Computed values

Compound	Case	Theory	Remark	Result
amorphous oxide of In and Zn in the atomic ratio 1:2	O atom (bonded to 1 In and 3 Zn; to 2 In and 2 Zn without the defect; 1.88 Å from the defect) at an O vacancy holding one H (charge +1; as H on metal; the missing O was bonded to 3 In and 2 Zn; nearest metals Zn at 1.9 Å, In at 2.1 Å, In at 2.5 Å, In at 2.7 Å and Zn at 2.7 Å)	r2SCAN meta-GGA	not checked against measurements; a learned potential made the glass; without the cell's charged background, about 0.2 eV higher per unit of positive charge; with the core hole its sign may differ	initial-state O 1s core-level binding energy shift relative to the O average in the defect-free film 0.12 eV; initial-state contribution to the O 1s binding energy shift, referenced to the same atom with no defect present 0.21 eV
aqueous cleavage of the Si-Si bond of SiF3-SiH2CH3 (a cluster model of carbon-doped silicon) by OH⁻	associative pathway, 3 additional explicit waters, etchant concentration 1 mol/L	DLPNO-CCSD(T)/CBS//B3LYP-D4 plus ωB97M-V/SMD solvation	this method missed its lab check	Gibbs free energy of activation ΔG‡ at 25 °C for the greatest climb from the reactants or any previously reached minimum 97.7 kJ/mol; log10 of the Eyring rate constant per bond (s⁻¹) at 25 °C and 1 M etchant -4.3